Calculated properties

a C vacancy with added 4 H near the interface of SiO2 on the polar faces of 4H-SiC (3.8 Å inside 4H-SiC from interface 1, SiO2/4H-SiC on the (0001) Si face) was studied in HSE06 (remark: one site in one model; one charge is only metastable; this method missed its lab check), where its thermodynamic transition level ε(+1/0) relative to the 4H-SiC valence band maximum equals -0.30 eV.